Y₂AsN [P4/mmm, No. 123] (pressurized to 2.5 GPa) was studied in WC (remark: without LO-TO splitting), where its highest phonon wavenumber at q = 0 (without LO–TO splitting) equals 304 cm⁻¹.
intermetallic Nb₂Mo₄CuPt [Pmmm, No. 47] was studied in rMS-RPBEl, where its density of states within about 0.2 eV of the Fermi energy equals 1.060 states/eV per atom.